{"compound": "held-flat layered hexagonal AlN with 6.25% O substituting on the anion sublattice and 2.08% charge-compensating vacancies on the cation sublattice", "system": "clamped to the wurtzite phase's (0001) plane at -2% biaxial strain, Al47N45O3 cell", "method": "GGA-PBEsol", "remark": "not checked against measurements", "cell length a [Å]": 3.052, "c [Å]": 4.502}
{"compound": "reactant complex of the gas-phase oxygen transfer Ir(hfac)(CO) + N2O → IrO(hfac)(CO) + N2", "system": "singlet; hfac: hexafluoroacetylacetonate", "method": "PBE0-D3(BJ)//ωB97X-D3(BJ)", "remark": "not checked against measurements; strong spin-orbit coupling is left out", "H − H(separated reactants) at 298 K [kJ mol⁻¹]": -150.1}
{"compound": "a-InGaZnO4 surface at a coverage of 6.9 OH/nm²", "system": "band of the bend of OH bonded to Ga and W (the lower in wavenumber of 2 such; one mode per cell) at the reacting site before the step O-WF5* + H2O → O-WF4(OH)* + HF (earlier: WF6 binds at O-H and loses F as HF), 1.2 nm² cell", "method": "r2SCAN+rVV10", "remark": "one small patch, and a learned potential made the glass", "contribution of the assigned motion to the band [%]": 70}
{"compound": "HF/H3PO4-driven aqueous cleavage of the Si-O bond in the SiO_xN_y model cluster Si(NH2)3-OSiH3", "system": "3 further explicit waters, etchant at 1 mol/L, its parts already together, associative path", "method": "ωB97M-V/SMD//B3LYP-D4", "remark": "this method missed its lab check", "Gibbs energy of TS4 with respect to the separated reactants at 25 °C, step with Si-O bond formation and H transfer [kJ mol⁻¹]": -39.9, "free energy ΔG of the fourth reaction intermediate referenced to infinitely separated reactants (adduct, 25 °C) [kJ mol⁻¹]": -141.3, "Gibbs energy of the fifth transition state relative to the separated reactants (Si-O breaks and 2 H transfers, 25 °C) [kJ/mol]": -43.9, "Gibbs free energy of the product complex relative to the separated reactants at 25 °C [kJ mol⁻¹]": -85.1}
{"compound": "amorphous SiO2 with a surface OH concentration of 4.1 × 10¹⁴ cm⁻²", "system": "etch step (*O)3SiF + Cl2(g) → (*O)2SiClF + *OCl (Cl2 breaking the Si-O back bond), at the Si that starts bonded to F at 1.59, O at 1.60, O at 1.63 and O at 1.63 Å, whose 1.63 Å bond breaks, 1.45 nm² cell", "method": "RPBE//r2SCAN+rVV10", "remark": "r2SCAN+rVV10 missed its lab check on barriers; a lower path may exist; a spin crossing wasn't calculated; its electronic state is in doubt; one patch of a glass that a learned potential made; one site of one small amorphous model; the reference surface relaxed to a lower form; the surface is metastable, as it has a lower form", "intrinsic activation barrier (referenced to the adsorbed reactants) [eV]": 3.15, "transition-state energy minus the sum of the isolated reactant energies [eV]": 3.19, "reverse activation barrier [eV]": 2.18, "overall activation barrier ΔE‡ (largest uphill difference between any state and a subsequent one) [eV]": 3.19}
{"compound": "β-Si3N4", "space_group": "P63/m", "system": "Ge on Si's site next to P on Si's site, net spin 0 μB at charge +1 and 1 μB at charge 0", "method": "HISS", "remark": "one charge is never the lowest (negative U); the carrier changes its orbital on the way; such barriers missed their lab check, and real ones can be far lower", "Marcus barrier for conduction-band electron capture by the +1 charge state [eV]": 0.00}
{"compound": "In-Ga-Zn oxide (amorphous, 1:4:1 metal atomic ratio)", "system": "H atom (of a hydroxyl; nearest O at 1.022 and 1.52 Å; its O has Ga at 1.91 Å (which has 5 O), In at 2.22 Å (5 O), Ga at 2.30 Å (5 O)) at interstitial H (charge +1; as a hydroxyl; nearest metals Ga at 2.3 Å, In at 2.5 Å, In at 2.5 Å, Ga at 2.6 Å and Ga at 2.8 Å)", "method": "r²SCAN", "remark": "such values missed their lab check, which had only other elements; a learned potential made the glass", "quadrupolar coupling C_Q(²H) [MHz]": 0.143, "asymmetry parameter η of the electric field gradient tensor": 0.13}
{"compound": "the reaction CO* → C* + O* on Si-terminated Mo3Si(110) precovered with 3.0 CO per nm²", "system": "1.35 nm² cell", "method": "harmonic transition-state theory on optB88-vdW//rev-vdW-DF2", "remark": "the same calculation in rev-vdW-DF2 missed its lab check on clean surfaces' barriers", "decadic logarithm of the forward rate coefficient in s⁻¹ at 200 °C": -7.5, "decadic logarithm of the forward rate coefficient in s⁻¹ at 300 °C": -4.1, "decadic logarithm of the forward rate coefficient in s⁻¹ at 400 °C": -1.7, "base-10 logarithm of the per-site reverse rate constant in s⁻¹ at 300 °C and unit coverages": 1.2}
{"compound": "O3 adsorbed on the bare a-HfO2 surface (a = amorphous)", "system": "coverage 0.84 per nm², intact", "method": "ωB97M-V//r2SCAN+rVV10", "remark": "not checked against measurements; one small patch, and a learned potential made the glass", "adsorbate binding energy Eb (more negative = stronger binding) [eV]": -1.27}
{"compound": "amorphous In-Ga mixed oxide with a molar In-to-Ga ratio of 1:5", "system": "Ga atom (bonded to 4 O; 4.00 Å from the defect) at an O vacancy with one H 2.8 Å away (charge -1; as H on metal; the missing O was bonded to 3 Ga; the metals nearest to the vacant site are Ga at 1.5 Å, Ga at 1.7 Å, Ga at 2.2 Å, Ga at 3.2 Å and Ga at 3.3 Å)", "method": "r²SCAN", "remark": "not checked against measurements; a learned potential made the glass; metals trap two of the electrons, and in HSE06 such forms are almost never as stable as charge +1; without the cell's charged background, about 0.2 eV higher per unit of positive charge; with the core hole its sign may differ", "ΔEB(Ga 1s, initial state) with respect to the pristine-film Ga average [eV]": 0.11, "defect-induced initial-state shift in the Ga 1s binding energy of the same atom [eV]": 0.05}
{"compound": "OH-saturated 4H-SiC(0001), each outermost Si carrying one OH", "system": "ordered monolayer of the silanetriol C2H8O3Si (O-H* + R-Si(OH)3 → O-Si(OH)2R* + H2O, R = ethyl), 3.49 molecules per nm², 2 per cell", "method": "BEEF-vdW on rev-vdW-DF2 geometries", "remark": "this kind of calculation missed its lab check; on the hexagonally stacked one of this polytype's two terraces; such changes were mostly too negative; the silanes aren't cross-linked; the uncoated slab has two close forms, which differ in work function", "ΔΦ (vacuum level shift, no band bending) [eV]": 0.53}
{"compound": "splitting of CHCHCCHC* into co-products CHCCHC* and CH* on the (100) face of iridium", "method": "rev-vdW-DF2", "remark": "not checked against measurements", "ΔE_rxn (species adsorbed separately) [eV]": -0.40}
{"compound": "amorphous Ga-Zn oxide (Ga:Zn = 1:1)", "system": "O atom (bonded to 2 Ga and 2 Zn; 2.79 Å from the defect) at an O vacancy holding two H (charge 0; as two H on metals; the missing O was bonded to 2 Ga and 1 Zn; nearest metals Ga at 1.8 Å, Ga at 2.1 Å, Zn at 2.1 Å, Ga at 3.5 Å and Zn at 3.7 Å)", "method": "r²SCAN", "remark": "such values missed their lab check; a learned potential made the glass", "electric quadrupole coupling constant C_Q of the O-17 nucleus [MHz]": -4.39, "asymmetry parameter η of the electric field gradient tensor": 0.22}
{"compound": "otherwise H-saturated Si(110) surface", "system": "band of the bend of GeH bonded to Ge and two Si (mixed with the wag of AsH2 bonded to Ge; 2 modes per cell) at the reacting site after the step AsH3(g) → AsH2* + H* (at two bonded surface atoms (bare Ge and bare Ge)), 1.3 nm² cell", "method": "r2SCAN+rVV10", "remark": "the product may have lower forms", "intensity-weighted average harmonic wavenumber [cm⁻¹]": 579, "harmonic frequency ω of the deuterated analog (D for H) [cm⁻¹]": 417}
{"compound": "free sheet of graphene", "system": "one impact of a neutral 25 eV Ar atom, incident along the normal, aimed at a point 0.1 Å from the middle of the widest gap between the top atoms, on a line that passes 1.32 Å from C at the top and 1.36 Å from C at the top, slab at 0 K, depths below the host's highest atom, negative above it", "method": "r2SCAN molecular dynamics", "remark": "one trajectory, not a mean", "E_kin of the slab at 71.4 fs [eV]": 13.51, "E_kin of the slab at 113 fs [eV]": 11.60}
{"compound": "A-lanthanum oxide", "system": "point defect Co_La, charge -2, spin 1, about C1 symmetry, nucleus: La with 7 O at 2.36 to 2.74 Å and 1 Co at 3.08 Å, 3.08 Å from the atom with the most spin", "method": "HSE", "remark": "hardly checked against measurements for such a metal; the isotropic part lacks core polarization", "¹³⁹La isotropic hyperfine coupling constant [MHz]": -4.17, "anisotropic ¹³⁹La hyperfine coupling constant b (A∥ = a + 2b) [MHz]": -0.56}